Simulation summary

Sr2TeF2 in I4/mmm
functional: hybrid DFT (HSE06)
magnetic moment: 0.00 μ_B/atom

BaLaBi in I4/mmm
functional: r2SCAN+rVV10
remark: the magnetic order is undecided
magnetic moment: 0.28 μ_B/atom

Nd2Pd3Pb5 in Cmc21
functional: DFT (r2SCAN)
remark: 4f moments left out
magnetic moment: 0.00 μ_B/atom

Ga4SiSb2Te in I-42m
functional: HSE06+D3
magnetic moment: 0.00 μ_B/atom

MoSn2 in P6222
functional: r2SCAN+rVV10
magnetic moment: 0.00 μ_B/atom

Ca2Pd2In in C2/c
functional: DFT (r2SCAN)
magnetic moment: 0.00 μ_B/atom

NaBeSb in P63/mmc
functional: hybrid DFT (HSE06)
magnetic moment: 0.00 μ_B/atom

CrVO3 in R3c
functional: r2SCAN+U
remark: the magnetic order is undecided
magnetic moment: 0.00 μ_B/atom

LiCaTa2O6F in Imma
functional: DFT (r2SCAN)
magnetic moment: 0.00 μ_B/atom

BaGa2SiSe6 in P1
functional: DFT (r2SCAN)
magnetic moment: 0.00 μ_B/atom

InSbS4 in P2/m
functional: vdW-DF3-opt2
magnetic moment: 0.00 μ_B/atom

ScVSi in P4/nmm
functional: DFT (r2SCAN)
remark: the magnetic order is undecided
magnetic moment: 0.20 μ_B/atom

Li2TaN2F in P-3m1
functional: optB86b-vdW
magnetic moment: 0.00 μ_B/atom

KTa2Te4 in Pmm2
functional: r2SCAN+rVV10
magnetic moment: 0.00 μ_B/atom

Cu2CdSnSeS3 in Cm
functional: r2SCANh
magnetic moment: 0.00 μ_B/atom

Rh6Zn5Ga in Cmmm
functional: DFT (r2SCAN)
magnetic moment: 0.00 μ_B/atom